First-principles data

At the MS1 level, Pb4STe3 (C2/m) shows a calculated min. direct gap of 0.798 eV.

According to r²SCAN+D3(BJ)-ATM, Cs2BiOF5 (I4mm) has a low-frequency dielectric constant of 5.6.

At the HSE06+D3(BJ) level, CuI (No. 67) shows a frequency of the lowest Γ-point optical mode (negative values denote imaginary frequencies) of -63.09 cm⁻¹.

According to r2SCAN, MoNbSi6Ta (No. 3) has a D(E) averaged from about 0.2 eV below to about 0.2 eV above EF of 0.284 states/eV per atom.